At the r2SCAN+U level, KWO(P2O7) (space group P21/c) shows a magnetic moment at the W site of 0.35 Bohr magnetons. At the DFT (r2SCAN) level, monoclinic Tl3Mn2ScSe6 (space group C2/m) shows a calculated band gap in the presence of spin-orbit coupling of 0.00 eV. According to r2SCAN+rVV10, monoclinic Y2GeTe4 (space group C2/m) has a volume of 32.6 Å^3/atom. At the r2SCAN+rVV10 level, C13H10Cl2N2O (space group C2/c) shows a nearest-neighbour bond length d(H–N) of 1.02 Å, a nearest-neighbour bond length d(C–H) of 1.08 Å, a nearest-neighbour bond length d(C–O) of 1.24 Å, a closest C–C contact distance of 1.39 Å and a nearest-neighbour bond length d(C–Cl) of 1.74 Å.